Computed values

* Al$_{3}$Ga$_{2}$InN$_{6}$ (No. 157): PBE+D3 E$_{mix}$ (ref. GaAlN$_{2}$ and InAlN$_{2}$, both P3m1) -7.610 meV atom⁻¹